Relaxed structures from a DFT study of Au on Si's site at the 90° Shockley partial in Si (Fd-3m)

They can include metastable forms and reference structures, such as a clean host or a free molecule. Learned potentials proposed many of the starting structures, and made any amorphous part.

The defect in the dipole's cell (AuSi575, net moment 1 μB), relaxed in r2SCAN:
576
Lattice="18.8433 -18.9121 -0.0004 21.0148 18.9121 -0.0003 0 0 15.3992" pbc="T T T"
Si 16.453 -12.987 0.046
Si 23.081 -12.99 0.046
Si 18.669 -12.2 0.04
Si 25.255 -12.156 0.04
Si 11.935 -9.835 0.03
Si 18.64 -9.839 -0.001
Si 14.173 -9.04 -0.001
Si 9.705 -5.784 0.047
Si 30.752 3.422 0.045
Si 30.73 5.826 0.035
Si 32.958 6.682 0.044
Si 26.257 9.058 0.001
Si 28.495 9.862 0.031
Si 15.164 12.168 0.033
Si 21.751 12.212 0.037
Si 17.337 13 0.039
Si 23.967 13 0.047
Si 21.003 -16.15 0.101
Si 16.547 -15.348 0.087
Si 7.474 -6.652 0.051
Si 9.695 -3.368 0.068
Si 31.796 -2.899 0.073
Si 5.064 -2.746 0.108
Si 35.348 2.76 0.099
Si 8.646 2.897 0.13
Si 4.337 3.569 0.102
Si 17.236 15.352 0.089
Si 23.867 15.36 0.091
Si 19.412 16.162 0.096
Si 37.926 -0.394 0.185
Si 2.473 0.404 0.191
Si 35.659 0.399 0.238
Si 31.323 -0.62 0.3
Si 4.732 -0.391 0.26
Si 9.089 0.619 0.534
Si 11.36 0.628 1.425
Au 29.205 -0.481 1.574
Si 15.75 -0.395 1.692
Si 24.717 0.395 1.702
Si 26.467 -3.574 1.846
Si 13.151 -3.471 1.825
Si 19.909 -3.54 1.831
Si 15.453 -2.74 1.821
Si 22.147 -2.734 1.824
Si 22.442 -0.387 1.753
Si 18.015 0.395 1.755
Si 18.29 2.744 1.817
Si 24.987 2.744 1.822
Si 11.776 2.91 1.786
Si 20.527 3.549 1.83
Si 27.288 3.472 1.83
Si 13.991 3.595 1.804
Si 14.053 5.933 1.844
Si 15.293 -9.837 1.929
Si 21.947 -9.843 1.921
Si 28.518 -9.798 1.87
Si 17.525 -9.054 1.919
Si 24.144 -9.036 1.914
Si 30.728 -6.785 1.863
Si 17.562 -6.69 1.877
Si 24.169 -6.691 1.878
Si 13.086 -5.851 1.88
Si 19.796 -5.899 1.871
Si 26.375 -5.918 1.864
Si 28.675 -2.883 1.879
Si 20.633 5.909 1.868
Si 27.344 5.857 1.881
Si 16.259 6.702 1.866
Si 22.866 6.7 1.878
Si 9.684 6.798 1.863
Si 16.28 9.046 1.906
Si 22.898 9.064 1.917
Si 11.9 9.809 1.867
Si 25.13 9.849 1.929
Si 18.476 9.854 1.916
Si 17.688 -16.141 2.019
Si 19.886 -15.349 2.017
Si 13.083 -13.016 1.977
Si 19.783 -12.993 1.971
Si 15.312 -12.21 1.965
Si 21.982 -12.198 1.965
Si 10.815 -9.021 1.957
Si 10.828 -6.616 1.96
Si 32.904 -5.975 1.959
Si 6.317 -5.883 1.981
Si 32.838 -3.642 2.021
Si 6.243 -3.511 2.019
Si 34.972 -2.765 2.02
Si 8.465 -2.647 2.03
Si 31.931 2.663 2.009
Si 5.435 2.769 2.038
Si 34.161 3.521 2.009
Si 7.565 3.66 2.042
Si 7.506 5.992 1.971
Si 29.599 6.633 1.955
Si 29.61 9.038 1.957
Si 18.437 12.208 1.958
Si 25.105 12.22 1.966
Si 20.635 13.003 1.967
Si 20.528 15.359 2.012
Si 22.726 16.153 2.022
Si 1.399 -0.399 2.107
Si 39.002 0.41 2.1
Si 34.532 -0.431 2.153
Si 5.801 0.422 2.209
Si 32.191 0.302 2.287
Si 8.083 -0.31 2.393
Si 12.377 -0.303 3.42
Si 27.914 0.27 3.494
Si 14.672 0.406 3.592
Si 25.404 -2.751 3.748
Si 12.027 -2.644 3.741
Si 19.094 -0.4 3.685
Si 25.668 -0.404 3.667
Si 21.354 0.407 3.687
Si 15 2.749 3.721
Si 21.616 2.759 3.75
Si 17.223 3.538 3.745
Si 10.773 3.758 3.737
Si 18.635 -9.845 3.849
Si 25.223 -9.828 3.843
Si 20.849 -9.052 3.841
Si 27.42 -9.056 3.8
Si 14.166 -9.048 3.849
Si 14.198 -6.666 3.809
Si 20.88 -6.695 3.802
Si 27.423 -6.736 3.788
Si 29.647 -6.084 3.796
Si 16.454 -5.901 3.797
Si 23.092 -5.894 3.796
Si 29.656 -3.783 3.784
Si 16.556 -3.538 3.752
Si 23.191 -3.541 3.76
Si 18.819 -2.75 3.751
Si 28.366 2.62 3.76
Si 23.878 3.545 3.752
Si 17.325 5.894 3.785
Si 23.974 5.909 3.796
Si 10.779 6.063 3.776
Si 12.998 6.739 3.774
Si 19.54 6.699 3.796
Si 26.228 6.676 3.809
Si 13 9.059 3.794
Si 19.571 9.057 3.835
Si 26.256 9.058 3.849
Si 15.196 9.836 3.833
Si 21.785 9.852 3.846
Si 21.002 -16.152 3.949
Si 16.542 -15.352 3.934
Si 16.449 -12.991 3.895
Si 23.08 -12.993 3.896
Si 18.665 -12.205 3.889
Si 25.253 -12.161 3.89
Si 11.926 -9.85 3.881
Si 7.474 -6.652 3.9
Si 9.705 -5.784 3.897
Si 9.696 -3.368 3.918
Si 35.342 2.757 3.942
Si 30.701 3.366 3.909
Si 30.708 5.788 3.892
Si 32.94 6.661 3.897
Si 28.494 9.861 3.881
Si 15.161 12.171 3.877
Si 21.751 12.212 3.886
Si 17.335 13.002 3.887
Si 23.967 13 3.896
Si 17.232 15.356 3.939
Si 23.867 15.36 3.938
Si 19.409 16.162 3.941
Si 31.767 -2.884 3.971
Si 5.064 -2.747 3.957
Si 37.903 -0.396 4.012
Si 2.473 0.403 4.037
Si 8.647 2.897 3.98
Si 4.336 3.567 3.951
Si 4.732 -0.391 4.108
Si 35.625 0.393 4.056
Si 31.261 -0.612 4.34
Si 9.091 0.619 4.384
Si 29.012 -0.624 5.304
Si 11.363 0.628 5.275
Si 15.75 -0.395 5.542
Si 22.383 -0.386 5.633
Si 18.014 0.394 5.605
Si 24.624 0.412 5.597
Si 11.777 2.91 5.636
Si 28.52 -9.802 5.722
Si 30.743 -6.804 5.728
Si 17.558 -6.692 5.728
Si 24.16 -6.699 5.725
Si 13.085 -5.852 5.729
Si 19.79 -5.902 5.723
Si 26.365 -5.932 5.707
Si 26.424 -3.595 5.673
Si 13.151 -3.471 5.675
Si 19.897 -3.543 5.685
Si 28.637 -2.91 5.664
Si 15.453 -2.74 5.671
Si 22.13 -2.738 5.681
Si 18.29 2.743 5.666
Si 24.963 2.754 5.684
Si 20.526 3.549 5.679
Si 27.262 3.489 5.682
Si 13.992 3.595 5.654
Si 14.054 5.933 5.694
Si 20.633 5.908 5.717
Si 27.333 5.869 5.735
Si 16.26 6.702 5.715
Si 22.865 6.7 5.726
Si 9.685 6.795 5.714
Si 11.907 9.795 5.725
Si 13.087 -13.016 5.826
Si 19.781 -12.995 5.82
Si 15.314 -12.209 5.814
Si 21.979 -12.201 5.814
Si 15.292 -9.838 5.778
Si 21.943 -9.847 5.771
Si 17.524 -9.055 5.768
Si 10.813 -9.023 5.807
Si 24.139 -9.042 5.763
Si 10.827 -6.617 5.809
Si 32.916 -5.982 5.811
Si 6.317 -5.883 5.83
Si 7.506 5.99 5.821
Si 29.592 6.631 5.805
Si 16.28 9.046 5.753
Si 29.608 9.036 5.806
Si 22.898 9.063 5.766
Si 25.129 9.85 5.777
Si 18.476 9.853 5.764
Si 18.437 12.208 5.805
Si 25.105 12.221 5.815
Si 20.635 13.004 5.815
Si 17.685 -16.143 5.865
Si 19.884 -15.351 5.865
Si 32.858 -3.649 5.876
Si 6.243 -3.511 5.869
Si 34.985 -2.758 5.877
Si 8.465 -2.647 5.879
Si 1.391 -0.4 5.947
Si 38.989 0.407 5.934
Si 31.949 2.66 5.861
Si 5.436 2.769 5.886
Si 34.171 3.524 5.858
Si 7.565 3.659 5.892
Si 20.528 15.36 5.859
Si 22.725 16.153 5.869
Si 34.597 -0.413 6.028
Si 5.803 0.422 6.057
Si 8.084 -0.31 6.242
Si 32.313 0.318 6.184
Si 12.38 -0.303 7.271
Si 28.031 0.311 7.291
Si 14.677 0.405 7.446
Si 19.073 -0.399 7.548
Si 25.741 -0.397 7.469
Si 27.421 -9.054 7.649
Si 27.423 -6.735 7.633
Si 29.643 -6.06 7.634
Si 16.452 -5.901 7.648
Si 23.097 -5.889 7.645
Si 29.65 -3.756 7.605
Si 16.552 -3.538 7.605
Si 23.2 -3.532 7.608
Si 18.813 -2.751 7.607
Si 25.421 -2.742 7.588
Si 12.028 -2.644 7.592
Si 21.32 0.412 7.56
Si 15.001 2.749 7.572
Si 28.392 2.656 7.592
Si 21.605 2.762 7.606
Si 17.225 3.536 7.596
Si 23.865 3.554 7.611
Si 10.773 3.756 7.587
Si 17.326 5.893 7.635
Si 10.78 6.06 7.627
Si 13 6.734 7.627
Si 19.541 6.697 7.647
Si 16.453 -12.988 7.744
Si 23.08 -12.993 7.745
Si 18.669 -12.201 7.739
Si 25.253 -12.161 7.739
Si 11.929 -9.846 7.73
Si 18.637 -9.841 7.698
Si 25.224 -9.828 7.692
Si 14.168 -9.046 7.699
Si 20.852 -9.049 7.691
Si 7.474 -6.651 7.75
Si 14.198 -6.665 7.659
Si 20.883 -6.691 7.652
Si 9.706 -5.784 7.746
Si 30.716 5.799 7.74
Si 23.968 5.916 7.651
Si 26.221 6.685 7.661
Si 32.947 6.667 7.745
Si 13.004 9.052 7.651
Si 19.571 9.056 7.685
Si 26.253 9.065 7.7
Si 15.2 9.831 7.684
Si 21.786 9.85 7.696
Si 28.493 9.863 7.73
Si 15.17 12.165 7.728
Si 21.752 12.211 7.734
Si 17.342 13 7.738
Si 23.966 13 7.744
Si 21.002 -16.152 7.797
Si 16.55 -15.347 7.784
Si 9.696 -3.368 7.768
Si 31.777 -2.891 7.813
Si 5.064 -2.746 7.805
Si 35.354 2.76 7.793
Si 8.646 2.896 7.829
Si 30.723 3.382 7.754
Si 4.335 3.567 7.8
Si 17.244 15.353 7.789
Si 23.867 15.36 7.787
Si 19.418 16.162 7.793
Si 37.937 -0.393 7.874
Si 2.471 0.402 7.879
Si 35.679 0.403 7.924
Si 4.731 -0.391 7.954
Si 31.326 -0.61 8.187
Si 9.089 0.618 8.234
Si 29.069 -0.619 9.122
Si 11.36 0.627 9.125
Si 15.75 -0.395 9.401
Si 24.678 0.408 9.417
Si 26.437 -3.586 9.516
Si 13.151 -3.47 9.526
Si 19.904 -3.54 9.535
Si 28.652 -2.898 9.503
Si 15.453 -2.74 9.525
Si 22.14 -2.734 9.529
Si 22.418 -0.385 9.468
Si 18.015 0.395 9.472
Si 18.288 2.744 9.522
Si 24.975 2.754 9.526
Si 11.776 2.909 9.486
Si 20.524 3.55 9.537
Si 27.274 3.492 9.522
Si 13.992 3.593 9.506
Si 14.054 5.932 9.548
Si 15.295 -9.835 9.628
Si 21.947 -9.843 9.62
Si 28.52 -9.801 9.57
Si 17.527 -9.052 9.618
Si 24.143 -9.038 9.612
Si 30.738 -6.789 9.569
Si 17.561 -6.689 9.578
Si 24.166 -6.694 9.573
Si 13.086 -5.851 9.58
Si 19.794 -5.899 9.572
Si 26.371 -5.925 9.553
Si 20.631 5.909 9.571
Si 27.337 5.872 9.578
Si 16.261 6.698 9.564
Si 22.864 6.702 9.582
Si 9.685 6.796 9.563
Si 16.283 9.041 9.602
Si 22.897 9.066 9.619
Si 11.903 9.806 9.571
Si 18.478 9.851 9.615
Si 25.127 9.854 9.629
Si 17.693 -16.14 9.716
Si 19.89 -15.347 9.715
Si 13.092 -13.011 9.675
Si 19.785 -12.992 9.669
Si 15.318 -12.205 9.664
Si 21.983 -12.198 9.664
Si 10.814 -9.02 9.656
Si 10.828 -6.615 9.659
Si 32.919 -5.988 9.657
Si 6.316 -5.882 9.68
Si 32.865 -3.658 9.718
Si 6.242 -3.51 9.718
Si 34.991 -2.76 9.721
Si 8.464 -2.646 9.729
Si 31.96 2.664 9.709
Si 5.433 2.769 9.736
Si 34.18 3.529 9.706
Si 7.564 3.659 9.742
Si 7.506 5.99 9.671
Si 29.596 6.637 9.653
Si 29.609 9.041 9.655
Si 18.442 12.205 9.656
Si 25.103 12.224 9.666
Si 20.639 13.002 9.666
Si 20.535 15.358 9.71
Si 22.731 16.153 9.72
Si 1.409 -0.399 9.801
Si 39.019 0.413 9.789
Si 34.626 -0.411 9.874
Si 5.797 0.421 9.906
Si 32.349 0.323 10.033
Si 8.08 -0.31 10.091
Si 12.374 -0.303 11.121
Si 28.061 0.328 11.099
Si 25.775 -0.393 11.308
Si 14.669 0.405 11.296
Si 25.436 -2.736 11.434
Si 12.025 -2.644 11.442
Si 19.108 -0.399 11.402
Si 21.376 0.406 11.416
Si 14.999 2.748 11.423
Si 28.404 2.668 11.434
Si 17.221 3.539 11.448
Si 10.772 3.757 11.437
Si 18.641 -9.838 11.548
Si 25.226 -9.824 11.541
Si 14.171 -9.043 11.549
Si 20.855 -9.045 11.54
Si 27.423 -9.05 11.497
Si 14.201 -6.662 11.509
Si 20.889 -6.687 11.501
Si 27.428 -6.729 11.481
Si 29.645 -6.048 11.483
Si 16.457 -5.898 11.499
Si 23.104 -5.883 11.493
Si 29.657 -3.741 11.455
Si 16.56 -3.536 11.456
Si 23.213 -3.526 11.455
Si 18.825 -2.749 11.459
Si 21.619 2.759 11.457
Si 23.88 3.544 11.462
Si 17.325 5.896 11.488
Si 23.975 5.91 11.502
Si 10.778 6.062 11.477
Si 12.997 6.741 11.477
Si 19.539 6.7 11.499
Si 26.226 6.684 11.507
Si 12.999 9.062 11.499
Si 19.571 9.058 11.537
Si 26.254 9.064 11.549
Si 15.2 9.826 11.531
Si 21.785 9.853 11.548
Si 21.002 -16.151 11.65
Si 16.557 -15.343 11.634
Si 16.458 -12.984 11.594
Si 23.081 -12.991 11.596
Si 18.673 -12.198 11.589
Si 25.254 -12.158 11.589
Si 11.932 -9.841 11.579
Si 7.473 -6.649 11.599
Si 9.705 -5.782 11.596
Si 9.694 -3.367 11.618
Si 35.363 2.764 11.642
Si 30.733 3.393 11.598
Si 30.72 5.807 11.587
Si 32.952 6.673 11.594
Si 28.493 9.866 11.578
Si 15.172 12.156 11.573
Si 21.752 12.213 11.588
Si 17.343 12.997 11.586
Si 23.967 13.001 11.597
Si 17.247 15.35 11.635
Si 23.867 15.361 11.64
Si 19.421 16.161 11.641
Si 31.793 -2.896 11.653
Si 5.064 -2.746 11.657
Si 37.956 -0.392 11.719
Si 2.472 0.403 11.739
Si 8.645 2.897 11.679
Si 4.336 3.568 11.652
Si 4.731 -0.391 11.809
Si 35.709 0.409 11.765
Si 31.362 -0.611 12.012
Si 9.086 0.619 12.084
Si 29.111 -0.598 12.927
Si 11.357 0.628 12.975
Si 15.75 -0.395 13.244
Si 22.478 -0.387 13.337
Si 18.015 0.395 13.309
Si 24.773 0.395 13.3
Si 11.774 2.909 13.336
Si 28.518 -9.796 13.421
Si 30.731 -6.776 13.424
Si 17.567 -6.686 13.428
Si 24.17 -6.689 13.423
Si 19.801 -5.895 13.423
Si 26.376 -5.919 13.401
Si 13.087 -5.849 13.429
Si 26.451 -3.579 13.364
Si 13.151 -3.47 13.375
Si 19.918 -3.536 13.387
Si 28.662 -2.873 13.356
Si 15.453 -2.739 13.372
Si 22.161 -2.732 13.384
Si 18.29 2.744 13.368
Si 24.993 2.75 13.382
Si 20.527 3.55 13.382
Si 27.282 3.496 13.368
Si 13.99 3.595 13.355
Si 14.052 5.933 13.395
Si 20.633 5.909 13.419
Si 27.343 5.877 13.427
Si 16.258 6.703 13.417
Si 22.866 6.7 13.429
Si 9.684 6.799 13.414
Si 11.899 9.816 13.423
Si 13.098 -13.004 13.524
Si 19.784 -12.992 13.521
Si 15.323 -12.2 13.513
Si 21.982 -12.196 13.515
Si 15.299 -9.83 13.478
Si 21.948 -9.842 13.47
Si 10.816 -9.017 13.505
Si 17.531 -9.049 13.468
Si 24.145 -9.034 13.461
Si 10.828 -6.614 13.508
Si 32.921 -6.001 13.501
Si 6.317 -5.883 13.531
Si 7.506 5.993 13.521
Si 29.6 6.644 13.5
Si 16.28 9.046 13.456
Si 29.611 9.045 13.503
Si 22.898 9.064 13.468
Si 25.13 9.849 13.48
Si 18.476 9.853 13.466
Si 18.439 12.207 13.508
Si 25.105 12.22 13.517
Si 20.636 13.004 13.518
Si 17.689 -16.141 13.57
Si 19.887 -15.348 13.567
Si 32.872 -3.677 13.556
Si 6.242 -3.511 13.57
Si 34.992 -2.766 13.566
Si 8.464 -2.646 13.579
Si 31.972 2.681 13.551
Si 5.435 2.77 13.587
Si 34.19 3.538 13.554
Si 7.565 3.661 13.592
Si 20.53 15.36 13.563
Si 22.727 16.154 13.573
Si 1.4 -0.398 13.659
Si 34.656 -0.413 13.702
Si 39.003 0.41 13.652
Si 32.401 0.346 13.838
Si 5.8 0.423 13.759
Si 8.081 -0.31 13.943
Si 28.271 0.368 14.945
Si 12.376 -0.303 14.969
Si 14.672 0.406 15.143
Si 19.096 -0.399 15.238
Si 25.915 -0.409 15.204
Si 21.356 0.407 15.242
Si 27.422 -9.043 15.348
Si 27.424 -6.719 15.335
Si 29.634 -6.02 15.338
Si 16.457 -5.898 15.347
Si 23.112 -5.88 15.346
Si 29.642 -3.7 15.329
Si 16.558 -3.536 15.302
Si 23.235 -3.521 15.312
Si 18.821 -2.749 15.302
Si 25.473 -2.739 15.298
Si 12.026 -2.644 15.291
Si 14.999 2.749 15.27
Si 28.444 2.709 15.285
Si 21.618 2.759 15.302
Si 17.222 3.539 15.296
Si 23.88 3.546 15.308
Si 10.772 3.758 15.286
Si 17.325 5.895 15.336
Si 23.975 5.91 15.348
Si 10.778 6.063 15.326
Si 12.997 6.739 15.324
Si 19.54 6.699 15.347
Si 12.999 9.06 15.345
Si 25.226 -9.821 15.392
Si 20.857 -9.045 15.391
Si 14.202 -6.66 15.358
Si 20.894 -6.685 15.352
Si 26.229 6.675 15.362
Si 19.571 9.058 15.386
Si 15.196 9.834 15.386
Si 21.785 9.852 15.397
